Relaxed structures from a DFT study of interstitial Hf at the 90° Shockley partial in Si (Fd-3m)

They can include metastable forms and reference structures, such as a clean host or a free molecule. Learned potentials proposed many of the starting structures, and made any amorphous part.

The defect in the dipole's cell (HfSi576), relaxed in r2SCAN:
577
Lattice="18.8602 -18.9094 0.0129 21.0645 18.9094 -0.0214 0 0 15.3992" pbc="T T T"
Si 19.641 -16.15 0.018
Si 21.828 -15.348 0.019
Si 15.072 -12.996 0.015
Si 21.738 -12.992 0.014
Si 17.292 -12.204 0.016
Si 23.922 -12.162 0.012
Si 10.552 -9.857 0.015
Si 17.261 -9.84 0.012
Si 23.898 -9.821 0.008
Si 19.485 -9.058 0.011
Si 19.514 -6.7 0.011
Si 8.259 -5.883 0.009
Si 15.072 -5.896 0.006
Si 21.739 -5.915 0.008
Si 28.338 -5.934 0.016
Si 21.838 -3.562 0.008
Si 28.39 -3.592 0.015
Si 15.171 -3.53 0.005
Si 3.679 -2.757 0.018
Si 17.445 -2.758 0.006
Si 24.071 -2.793 -0.002
Si 17.742 -0.409 0.016
Si 1.083 0.397 0.027
Si 19.982 0.396 0.001
Hf 29.08 0.97 0.039
Si 20.261 2.746 0.009
Si 26.893 2.729 -0.006
Si 34.023 2.704 0.01
Si 7.34 2.79 0.002
Si 13.743 2.894 0.017
Si 22.51 3.545 0.009
Si 36.229 3.549 0
Si 15.953 3.602 0.008
Si 16.015 5.937 0.008
Si 22.615 5.903 0.006
Si 29.355 5.902 0.021
Si 18.225 6.709 0.003
Si 24.858 6.682 0.013
Si 31.626 6.651 0.004
Si 24.89 9.048 0.004
Si 18.247 9.056 0.002
Si 13.848 9.823 0.018
Si 20.454 9.85 -0.002
Si 27.127 9.828 0.012
Si 13.824 12.156 0.044
Si 20.42 12.205 -0.006
Si 27.103 12.205 -0.001
Si 16.017 12.94 -0.012
Si 22.629 12.996 -0.006
Si 22.535 15.355 -0.009
Si 18.101 16.133 -0.011
Si 30.606 -2.873 0.127
Si 3.348 -0.398 0.079
Si 7.629 0.428 0.072
Si 29.389 3.536 0.115
Si 13.349 0.612 0.264
Si 31.182 -0.65 0.636
Si 11.135 0.616 1.257
Si 33.332 -0.581 1.716
Si 11.722 -3.423 1.806
Si 10.577 2.867 1.761
Si 16.326 -16.146 1.941
Si 18.525 -15.346 1.944
Si 18.422 -12.99 1.939
Si 25.024 -12.959 1.923
Si 13.917 -12.234 1.941
Si 20.628 -12.203 1.937
Si 13.904 -9.848 1.931
Si 20.592 -9.849 1.933
Si 27.186 -9.818 1.906
Si 16.141 -9.054 1.94
Si 22.798 -9.055 1.934
Si 29.403 -9.093 1.924
Si 9.434 -9.037 1.944
Si 29.395 -6.773 1.929
Si 16.172 -6.68 1.942
Si 22.821 -6.71 1.932
Si 9.437 -6.633 1.93
Si 18.418 -5.906 1.939
Si 25.032 -5.938 1.923
Si 11.689 -5.822 1.87
Si 25.111 -3.597 1.926
Si 4.834 -3.533 1.947
Si 18.522 -3.543 1.943
Si 33.745 -2.88 1.928
Si 20.773 -2.753 1.935
Si 27.312 -2.829 1.926
Si 14.059 -2.701 1.91
Si 27.538 -0.499 1.932
Si 21.03 -0.399 1.934
Si 23.29 0.403 1.91
Si 37.719 0.406 1.91
Si 4.075 2.761 1.934
Si 16.968 2.752 1.936
Si 23.614 2.752 1.931
Si 32.797 3.428 1.927
Si 19.193 3.545 1.935
Si 6.226 3.608 1.905
Si 12.711 3.729 1.922
Si 32.75 5.827 1.926
Si 19.297 5.9 1.929
Si 25.975 5.9 1.945
Si 12.734 6.036 1.93
Si 14.949 6.735 1.932
Si 21.52 6.698 1.93
Si 8.341 6.768 1.862
Si 28.268 9.041 1.939
Si 14.954 9.062 1.938
Si 21.554 9.058 1.926
Si 17.152 9.845 1.927
Si 23.779 9.849 1.927
Si 17.118 12.188 1.923
Si 23.754 12.213 1.922
Si 19.309 12.988 1.92
Si 25.978 13.01 1.924
Si 19.212 15.339 1.912
Si 21.397 16.144 1.914
Si 21.087 18.503 1.924
Si 31.59 -6.013 2.006
Si 7.058 -2.705 1.956
Si 14.53 -0.373 2.011
Si 4.478 0.414 2
Si 16.749 0.398 1.963
Si 30.521 2.658 2.045
Si 25.896 3.535 1.959
Si 28.24 6.643 1.978
Si 31.578 -3.687 2.071
Si 6.791 -0.339 2.107
Si 29.843 0.326 2.396
Si 11.235 -0.341 3.465
Si 34.302 0.361 3.694
Si 9.467 3.683 3.695
Si 26.087 -9.074 3.84
Si 12.781 -9.027 3.847
Si 12.795 -6.629 3.826
Si 28.299 -6.038 3.849
Si 28.305 -3.729 3.849
Si 24.077 -2.764 3.849
Si 10.661 -2.648 3.755
Si 24.312 -0.409 3.838
Si 36.596 -0.41 3.788
Si 1.103 0.405 3.848
Si 26.537 0.371 3.822
Si 34.014 2.718 3.837
Si 13.685 2.782 3.828
Si 36.231 3.54 3.844
Si 9.449 6.008 3.764
Si 18.238 9.036 3.847
Si 20.414 12.194 3.845
Si 27.146 12.258 3.846
Si 22.62 12.987 3.845
Si 22.52 15.343 3.839
Si 18.112 16.148 3.835
Si 19.648 -16.146 3.87
Si 21.833 -15.343 3.871
Si 15.075 -13.004 3.862
Si 21.734 -12.993 3.863
Si 17.295 -12.21 3.864
Si 23.926 -12.197 3.858
Si 10.551 -9.866 3.864
Si 23.888 -9.854 3.856
Si 17.266 -9.845 3.861
Si 19.49 -9.06 3.86
Si 19.522 -6.7 3.859
Si 26.086 -6.748 3.85
Si 15.057 -5.869 3.865
Si 21.746 -5.908 3.857
Si 8.323 -5.801 3.864
Si 21.85 -3.552 3.856
Si 34.82 -3.609 3.871
Si 15.129 -3.492 3.872
Si 8.311 -3.386 3.855
Si 3.656 -2.765 3.863
Si 17.423 -2.745 3.87
Si 3.335 -0.405 3.871
Si 17.716 -0.395 3.929
Si 13.433 0.424 3.904
Si 19.982 0.397 3.888
Si 20.266 2.748 3.861
Si 27.011 2.701 3.877
Si 7.293 2.892 3.857
Si 15.903 3.548 3.856
Si 22.515 3.545 3.855
Si 29.371 5.812 3.906
Si 15.994 5.899 3.854
Si 22.624 5.91 3.853
Si 31.618 6.641 3.854
Si 18.208 6.685 3.853
Si 24.865 6.705 3.862
Si 11.641 6.773 3.851
Si 11.637 9.093 3.855
Si 24.905 9.075 3.854
Si 13.856 9.812 3.868
Si 20.445 9.838 3.851
Si 27.148 9.867 3.856
Si 13.842 12.135 3.892
Si 16.02 12.957 3.854
Si 30.447 -2.881 3.994
Si 29.352 3.408 3.956
Si 7.701 0.602 4.124
Si 29.87 -0.651 4.568
Si 9.905 0.607 5.125
Si 27.674 -0.615 5.589
Si 10.443 2.851 5.628
Si 11.712 -3.433 5.741
Si 33.449 -0.429 5.697
Si 37.711 0.4 5.713
Si 8.355 6.746 5.715
Si 21.11 18.511 5.749
Si 16.312 -16.151 5.793
Si 18.517 -15.355 5.797
Si 18.417 -12.996 5.793
Si 25.022 -12.946 5.797
Si 13.946 -12.203 5.785
Si 20.625 -12.208 5.791
Si 20.588 -9.852 5.788
Si 13.918 -9.828 5.772
Si 27.192 -9.831 5.76
Si 22.795 -9.062 5.782
Si 29.397 -9.065 5.79
Si 9.431 -9.044 5.789
Si 16.153 -9.046 5.783
Si 16.183 -6.68 5.78
Si 22.815 -6.716 5.784
Si 29.392 -6.742 5.796
Si 9.435 -6.643 5.786
Si 31.6 -6.009 5.821
Si 18.427 -5.906 5.783
Si 25.025 -5.947 5.778
Si 11.683 -5.83 5.764
Si 25.083 -3.612 5.783
Si 4.817 -3.549 5.78
Si 18.535 -3.548 5.783
Si 27.291 -2.903 5.772
Si 20.785 -2.753 5.784
Si 33.703 -2.796 5.769
Si 7.027 -2.707 5.771
Si 14.021 -2.695 5.821
Si 21.066 -0.404 5.796
Si 4.315 0.407 5.825
Si 23.305 0.4 5.78
Si 16.953 2.747 5.787
Si 4.077 2.772 5.785
Si 23.606 2.75 5.779
Si 19.186 3.538 5.782
Si 25.885 3.524 5.78
Si 32.866 3.515 5.784
Si 6.234 3.629 5.802
Si 12.656 3.583 5.754
Si 12.701 5.928 5.761
Si 19.293 5.897 5.779
Si 25.975 5.893 5.78
Si 32.79 5.887 5.777
Si 14.916 6.686 5.777
Si 21.519 6.691 5.778
Si 28.233 6.663 5.797
Si 14.94 9.022 5.785
Si 28.261 9.05 5.781
Si 21.553 9.051 5.775
Si 17.144 9.814 5.771
Si 23.776 9.844 5.778
Si 17.122 12.157 5.765
Si 23.747 12.206 5.771
Si 19.307 12.987 5.767
Si 25.97 12.997 5.77
Si 19.221 15.345 5.76
Si 21.407 16.148 5.765
Si 31.576 -3.686 5.861
Si 6.524 -0.373 5.885
Si 16.591 0.405 5.855
Si 30.643 2.68 5.874
Si 14.267 -0.334 5.951
Si 31.27 0.376 6.104
Si 9.812 -0.373 7.311
Si 10.408 -2.681 7.597
Si 26.749 0.335 7.588
Si 34.516 0.369 7.609
Si 9.464 3.675 7.588
Si 9.44 5.997 7.642
Si 19.642 -16.149 7.725
Si 21.83 -15.348 7.723
Si 15.074 -12.995 7.716
Si 21.739 -12.991 7.716
Si 17.295 -12.201 7.718
Si 23.923 -12.162 7.714
Si 10.551 -9.861 7.716
Si 17.264 -9.836 7.714
Si 23.898 -9.82 7.71
Si 19.489 -9.052 7.713
Si 12.787 -9.05 7.698
Si 26.105 -9.039 7.686
Si 12.817 -6.665 7.676
Si 19.521 -6.692 7.714
Si 26.126 -6.7 7.702
Si 8.259 -5.882 7.709
Si 15.073 -5.895 7.707
Si 21.749 -5.902 7.711
Si 28.338 -5.935 7.721
Si 28.381 -3.591 7.731
Si 34.815 -3.636 7.667
Si 8.185 -3.509 7.699
Si 15.173 -3.529 7.707
Si 21.855 -3.543 7.714
Si 3.679 -2.756 7.721
Si 17.449 -2.756 7.71
Si 24.089 -2.753 7.709
Si 17.751 -0.407 7.72
Si 24.44 -0.408 7.657
Si 36.725 -0.41 7.663
Si 1.08 0.397 7.739
Si 19.995 0.395 7.71
Si 20.264 2.746 7.707
Si 27.021 2.695 7.673
Si 34.019 2.707 7.712
Si 7.339 2.79 7.702
Si 13.741 2.893 7.716
Si 29.331 3.441 7.727
Si 22.515 3.54 7.706
Si 36.228 3.55 7.705
Si 15.95 3.603 7.706
Si 29.362 5.835 7.71
Si 16.014 5.938 7.706
Si 22.618 5.9 7.704
Si 31.61 6.648 7.697
Si 11.643 6.741 7.682
Si 18.223 6.71 7.703
Si 24.862 6.679 7.707
Si 24.892 9.046 7.702
Si 11.64 9.064 7.688
Si 18.246 9.057 7.702
Si 13.853 9.805 7.707
Si 27.127 9.829 7.708
Si 20.453 9.851 7.698
Si 13.835 12.131 7.723
Si 20.42 12.206 7.695
Si 27.102 12.205 7.698
Si 16.022 12.937 7.679
Si 22.628 12.999 7.697
Si 22.535 15.357 7.694
Si 18.108 16.134 7.68
Si 30.6 -2.877 7.819
Si 3.346 -0.397 7.786
Si 7.628 0.427 7.773
Si 13.347 0.611 7.964
Si 31.156 -0.626 8.248
Si 11.134 0.615 8.956
Si 33.319 -0.616 9.353
Si 11.72 -3.424 9.506
Si 10.577 2.866 9.46
Si 16.316 -16.148 9.647
Si 18.519 -15.346 9.648
Si 18.421 -12.989 9.641
Si 25.024 -12.96 9.624
Si 13.898 -12.252 9.638
Si 20.629 -12.198 9.639
Si 13.895 -9.86 9.63
Si 20.599 -9.842 9.635
Si 27.185 -9.82 9.608
Si 16.135 -9.061 9.641
Si 29.4 -9.093 9.626
Si 9.43 -9.04 9.642
Si 22.807 -9.041 9.636
Si 29.395 -6.773 9.635
Si 16.171 -6.684 9.643
Si 22.838 -6.69 9.635
Si 9.435 -6.636 9.63
Si 18.419 -5.906 9.641
Si 25.053 -5.905 9.628
Si 11.687 -5.823 9.569
Si 25.15 -3.552 9.635
Si 4.832 -3.535 9.648
Si 18.527 -3.542 9.646
Si 33.758 -2.903 9.608
Si 20.782 -2.751 9.641
Si 14.058 -2.701 9.609
Si 21.069 -0.4 9.634
Si 27.603 -0.414 9.621
Si 23.351 0.388 9.603
Si 37.691 0.4 9.624
Si 23.621 2.74 9.622
Si 4.077 2.761 9.636
Si 16.964 2.754 9.635
Si 32.734 3.392 9.625
Si 19.19 3.545 9.631
Si 25.91 3.496 9.617
Si 6.228 3.608 9.607
Si 12.711 3.729 9.621
Si 32.723 5.805 9.618
Si 19.295 5.9 9.628
Si 25.984 5.87 9.623
Si 12.733 6.036 9.629
Si 28.244 6.636 9.646
Si 14.949 6.735 9.632
Si 21.52 6.696 9.627
Si 8.341 6.767 9.563
Si 28.265 9.033 9.631
Si 14.953 9.061 9.637
Si 21.554 9.057 9.625
Si 17.151 9.846 9.626
Si 23.779 9.845 9.625
Si 17.115 12.189 9.622
Si 23.754 12.21 9.623
Si 19.306 12.99 9.62
Si 25.977 13.008 9.624
Si 19.208 15.34 9.611
Si 21.393 16.145 9.616
Si 21.069 18.502 9.633
Si 31.606 -6.062 9.682
Si 31.61 -3.754 9.715
Si 27.367 -2.775 9.661
Si 7.056 -2.706 9.657
Si 14.53 -0.373 9.71
Si 4.478 0.414 9.705
Si 16.748 0.399 9.662
Si 30.389 2.659 9.7
Si 6.791 -0.34 9.809
Si 29.83 0.352 9.839
Si 11.235 -0.342 11.164
Si 34.203 0.32 11.397
Si 9.468 3.682 11.396
Si 26.09 -9.065 11.54
Si 12.776 -9.032 11.547
Si 12.793 -6.632 11.525
Si 10.66 -2.648 11.454
Si 36.536 -0.42 11.495
Si 33.964 2.69 11.532
Si 13.685 2.782 11.527
Si 22.51 3.538 11.54
Si 36.194 3.524 11.541
Si 22.623 5.902 11.548
Si 9.45 6.006 11.464
Si 24.87 6.682 11.546
Si 18.235 9.038 11.548
Si 24.908 9.059 11.547
Si 20.443 9.838 11.55
Si 27.147 9.861 11.549
Si 20.41 12.194 11.545
Si 27.145 12.253 11.544
Si 22.617 12.985 11.545
Si 22.515 15.342 11.54
Si 18.104 16.146 11.535
Si 19.647 -16.146 11.57
Si 21.833 -15.342 11.571
Si 15.058 -13.018 11.56
Si 21.735 -12.991 11.563
Si 17.284 -12.217 11.563
Si 23.927 -12.192 11.558
Si 10.549 -9.87 11.562
Si 17.262 -9.851 11.56
Si 23.892 -9.848 11.557
Si 19.489 -9.061 11.56
Si 19.527 -6.7 11.56
Si 26.096 -6.736 11.553
Si 28.304 -6.015 11.556
Si 15.054 -5.871 11.564
Si 21.753 -5.901 11.56
Si 8.322 -5.803 11.563
Si 28.338 -3.701 11.577
Si 34.815 -3.613 11.569
Si 15.128 -3.494 11.57
Si 21.868 -3.547 11.56
Si 8.31 -3.388 11.554
Si 30.521 -2.949 11.622
Si 3.652 -2.767 11.564
Si 24.099 -2.75 11.562
Si 17.421 -2.745 11.568
Si 3.329 -0.407 11.572
Si 17.721 -0.396 11.623
Si 24.37 -0.401 11.558
Si 1.095 0.404 11.551
Si 13.432 0.425 11.602
Si 19.99 0.394 11.576
Si 26.615 0.367 11.592
Si 20.263 2.746 11.552
Si 26.982 2.703 11.57
Si 7.296 2.891 11.557
Si 29.301 3.435 11.641
Si 15.903 3.552 11.557
Si 29.357 5.83 11.593
Si 15.993 5.903 11.557
Si 31.607 6.635 11.551
Si 18.207 6.687 11.552
Si 11.642 6.771 11.55
Si 11.637 9.09 11.555
Si 13.857 9.808 11.571
Si 13.841 12.129 11.594
Si 16.016 12.953 11.556
Si 7.705 0.602 11.824
Si 30.018 -0.697 11.919
Si 9.908 0.607 12.825
Si 28.028 -0.478 13.29
Si 10.446 2.851 13.328
Si 11.711 -3.434 13.439
Si 37.679 0.392 13.409
Si 8.356 6.747 13.413
Si 21.09 18.508 13.446
Si 16.3 -16.155 13.484
Si 18.509 -15.355 13.491
Si 18.415 -12.996 13.49
Si 25.023 -12.946 13.496
Si 13.926 -12.225 13.485
Si 20.625 -12.204 13.488
Si 13.907 -9.843 13.47
Si 20.595 -9.846 13.486
Si 27.193 -9.831 13.458
Si 16.144 -9.056 13.482
Si 29.398 -9.066 13.489
Si 9.43 -9.047 13.487
Si 22.804 -9.046 13.48
Si 16.177 -6.687 13.478
Si 22.838 -6.695 13.484
Si 29.392 -6.744 13.495
Si 9.434 -6.645 13.485
Si 31.599 -6.009 13.525
Si 18.422 -5.912 13.481
Si 25.052 -5.905 13.478
Si 11.682 -5.831 13.463
Si 4.817 -3.551 13.479
Si 18.53 -3.553 13.479
Si 25.163 -3.557 13.482
Si 20.779 -2.758 13.479
Si 27.372 -2.76 13.483
Si 33.708 -2.803 13.48
Si 7.027 -2.709 13.47
Si 14.019 -2.695 13.519
Si 21.058 -0.409 13.491
Si 33.377 -0.448 13.463
Si 4.318 0.407 13.521
Si 16.59 0.406 13.548
Si 23.295 0.399 13.465
Si 30.564 2.646 13.541
Si 16.955 2.748 13.485
Si 4.079 2.772 13.483
Si 23.58 2.75 13.475
Si 19.189 3.538 13.478
Si 25.841 3.52 13.456
Si 32.818 3.465 13.498
Si 6.236 3.629 13.5
Si 12.659 3.583 13.454
Si 12.702 5.928 13.461
Si 19.294 5.897 13.477
Si 25.961 5.887 13.485
Si 32.764 5.853 13.473
Si 14.916 6.692 13.482
Si 21.521 6.689 13.474
Si 28.215 6.665 13.483
Si 14.936 9.031 13.494
Si 21.553 9.049 13.472
Si 28.257 9.053 13.481
Si 17.142 9.817 13.474
Si 23.778 9.836 13.472
Si 17.117 12.159 13.469
Si 23.749 12.2 13.467
Si 19.302 12.987 13.469
Si 25.97 12.994 13.468
Si 19.21 15.345 13.463
Si 21.399 16.146 13.466
Si 31.585 -3.688 13.555
Si 6.527 -0.374 13.583
Si 14.267 -0.334 13.648
Si 31.101 0.27 13.721
Si 9.814 -0.373 15.01
Si 10.409 -2.681 15.297
Si 34.495 0.371 15.331
Si 9.464 3.675 15.287
Si 9.441 5.998 15.341
Si 12.789 -9.05 15.397
Si 26.105 -9.04 15.382
Si 12.816 -6.665 15.374
Si 26.127 -6.702 15.397
Si 34.804 -3.633 15.386
Si 8.185 -3.509 15.398
Si 24.336 -0.447 15.379
Si 36.71 -0.413 15.372
Si 26.549 0.362 15.363
Si 11.645 6.741 15.381
Si 11.641 9.063 15.387
